At the B2GP-PLYP-D3(BJ)//ωB97X-D3(BJ) level, gaseous VI⁻ (quartet, anion of: vanadium monoiodide) (remark: a ground state's spin is unsure) shows an electronic energy of the sextet relative to the quartet of 0.14 eV. At the ωB97M-V//ωB97X-D3(BJ) level, gaseous Mo(CO)⁻ (quartet, anion of: carbonylmolybdenum) (remark: a ground state's spin is unsure; spin-contaminated) shows an electronic energy of the sextet relative to the quartet of 0.31 eV and an electronic energy of the doublet relative to the quartet of 0.34 eV. At the ωB97M-V//ωB97X-D3(BJ) level, gaseous RuF2⁺ (quartet, cation of: ruthenium difluoride) shows an electronic energy of the sextet relative to the quartet of 0.47 eV. At the ωB97M-V//ωB97X-D3(BJ) level, gaseous W(NH2) (name: amidotungsten) (remark: a ground state's spin is unsure) shows an electronic energy of the sextet relative to the quartet of 0.30 eV. According to r²SCAN-D4//ωB97X-D3(BJ), gaseous W(N2)⁻ (quartet, anion of: (dinitrogen)tungsten) (remark: a ground state's spin is unsure) has an electronic energy of the sextet relative to the quartet of 0.24 eV. According to r²SCAN-D4//ωB97X-D3(BJ), gaseous CoOF2 (name: difluorooxocobalt) has an electronic energy of the sextet relative to the quartet of 0.64 eV. According to B2GP-PLYP-D3(BJ)//ωB97X-D3(BJ), gaseous ReO (name: rhenium monoxide) (remark: a ground state's spin is unsure; lacks the spin-orbit correction) has an electronic energy of the sextet relative to the quartet of 0.18 eV. According to r²SCAN-D4//ωB97X-D3(BJ), gaseous CoO(OH)2 (name: dihydroxooxocobalt) has an electronic energy of the sextet relative to the quartet of 0.76 eV.